| Crystal | Symmetry | System | Functional | Remark | Result | experiment |
|---|---|---|---|---|---|---|
| chromium trioxide | Ama2, #40 | F_O (site 3 of 3), 1 out of 24 | LDA+U | - | net spin magnetic moment per cell 1 μ_B; highest spin moment of any atom 0.628 μ_B | - |
| Nb2WMoS8 | Pmm2 | P substituting for S (next to 1 Nb and 2 W), 1 in 16 | r²SCAN | doubtful: it includes the strain energy of another functional's geometry | substitution energy 1.97 eV | - |
| hafnium oxide | Pca2₁, #29 | (100) facet, film 7.9 angstroms in thickness | HSE03 | - | ionization potential 8.02 eV | - |
| Si4 Ta1 W1 | Cmmm, #65 | (010) facet, film 11.9 angstroms in thickness | r2SCAN+SOC | - | work function 4.33 eV | - |
| Te7Se5 | P1 | - | PET-OMat-S+D3(BJ) (machine-learned potential) | - | compression modulus 31 GPa | - |
| Se1 Te1 Zn2 | P3m1, #156 | - | PET-MAD-S 1.6+D3(BJ) (machine-learned potential) | - | formation energy -0.68 eV atom⁻¹ | - |
| AlSb | F-43m | (110) surface, 15.2 Å film | GGA-PBE | - | ionization potential 4.65 eV | ionisation energy 5.22 eV (single crystal, (110) face, 2e+17 carriers per cm³, 300 K, p-type, photoemission threshold) |
| SnGe3 | P-4m2 | - | GGA-PBE | - | mean atomic volume 26.9 Å³/atom | - |
| As1 In4 Sb3 | P4̄3m, #215 | - | GGA-PBE | doubtful: the k-mesh, or the interpolation on it, may be too coarse | G_VRH 13.50 GPa; Hill-averaged Young's modulus 36.31 GPa; Poisson's ratio (Hill) 0.344; empirically estimated Vickers hardness 2.039 GPa; polycrystalline P-wave velocity 3.255 km s⁻¹; S-wave velocity of the polycrystalline material 1.586 km s⁻¹ | - |
| indium monoselenide | Pnnm, #58 | (010) facet, film 11.1 angstroms in thickness | GGA-PBEsol | - | ⟨d_NN⟩ 2.715 angstrom; separation of the film's two opposite outermost atomic planes 8.330 angstrom; separation of the closest pair of atoms 2.651 angstrom | - |
| α-alane (aluminum hydride) | - | (112̄0) facet, film 11.0 angstroms in thickness | HSE | - | CBM depth below vacuum 4.16 eV | - |
| N4 Nb3 Ta1 | Imm2, #44 | (100) facet, film 5.9 angstroms in thickness | r²SCAN | - | density of states within about 0.2 eV of the Fermi energy 0.599 states/eV per atom | - |
| TiMo | Pm-3m | - | optB88-vdW | - | density of states within about 0.4 eV of the Fermi energy 1.490 states/eV per atom | - |
| Ge1 Pt4 Si1 | Cmmm, #65 | neutral Si_Ge, supercell of 24 atoms | r²SCAN | - | mean outward NN displacement Δr around the defect -0.045 angstrom; largest displacement of a host atom 0.048 angstrom | - |
| β-TaNO | P21/c | C substituting for N, 1 in 8 | GGA-PBE | - | unit cell dimension a 5.022 angstrom; lattice parameter b 5.090 angstrom; c-axis length 5.221 angstrom; mean dopant–neighbour distance over the 4 closest atoms 2.155 angstrom; ΔV/V (per-atom volumes) 0.692 % | - |
| RuCoAl2 | P4/mmm | (110) surface, 10.3 Å film | LDA (VWN) | - | theoretical band gap 0.00 eV | - |
| 9R lithium | - | Y_Li (site 1 of 2), 1 out of 48 | GGA-PBEsol | - | density of states within about 0.4 eV of the Fermi energy 0.515 states/eV per atom | - |
| WMo3Si8 | C2/m | neutral Si vacancy (site 4 of 4), 36-atom cell | GGA-PBEsol | - | density of states within about 0.4 eV of the Fermi energy 0.334 states/eV per atom | - |
| Ni1 Pd1 | Pmmn, #59 | (001) facet, film 5.4 angstroms in thickness | vdW-DF-cx | doubtful: it includes the strain energy of another functional's geometry | γ_surf 2.23 J/m² | - |
| Sc2AlGaO6 | Cm | - | GGA-PBE | doubtful | m_h* (harmonic average over directions) 2.323 m_e | - |
| Al1 Ga1 In4 N6 | Cm, #8 | - | GGA-PBEsol | - | m_h* (harmonic average over directions) 0.253 m_e; G_VRH 70.62 GPa; Hill-averaged Young's modulus 183.8 GPa; Poisson's ratio (Hill) 0.301; empirically estimated Vickers hardness 10.66 GPa | - |
| dhcp cobalt | - | (0001) facet, film 6.0 angstroms in thickness | EAM (force field) | - | γ_surf 2.40 J/m² | Co (Fm-3m): mean surface energy 2.282 J/m² (high temperature, near melting point) |
| hexagonal cadmium sulfide | - | (101̄0) facet, film 10.7 angstroms in thickness | LDA | doubtful: it includes the strain energy of another functional's geometry | γ_surf 0.47 J/m² | - |
| IGZO | R3m, #160 | (112̄0) facet, film 6.7 angstroms in thickness | PBE+D3 | doubtful: it includes the strain energy of another functional's geometry | γ_surf 1.32 J/m² | - |
| Ge3 Se2 Sn1 Te2 | Pm, #6 | - | GLLB-SC | - | conduction-band effective mass 0.23 m_e | - |
| Al3 As5 In2 | Cm, #8 | neutral As_Al (site 3 of 3), vs. pure elements, 30 atoms/cell | LAK | doubtful: it includes the strain energy of another functional's geometry | ΔE_f 2.58 eV | - |
| Cs1 Ga4 H4 Sr1 | P2/m, #10 | neutral Cᵢ, vs. pure elements, 40 atoms/cell | AM05 | doubtful: it includes the strain energy of another functional's geometry | ΔE_f 2.12 eV | - |
| S2 Se1 Sn2 Te1 | P1, #1 | - | r²SCAN | doubtful: the average over energy may be far from the value at the Fermi level itself, and can even change the other way | density of states within about 0.4 eV of the Fermi energy 0.102 states/eV per atom | - |
| As2 Ga1 In4 P3 | Cm, #8 | neutral Pᵢ, supercell of 30 atoms | GGA-PBE | - | largest displacement of a host atom 0.786 angstrom | - |
| Ag1 Br2 Cu1 | R3m, #160 | - | PBE+D3(BJ) | - | theoretical band gap 0.20 eV | - |
| Bi1 Sb1 Se1 Te2 | Cm, #8 | - | MACE-MPA-0 (machine-learned potential) | - | formation energy -0.26 eV atom⁻¹ | - |
| Nb1 O8 Ta1 Y2 | Immm, #71 | - | LDA | - | conduction-band effective mass 1.00 m_e | - |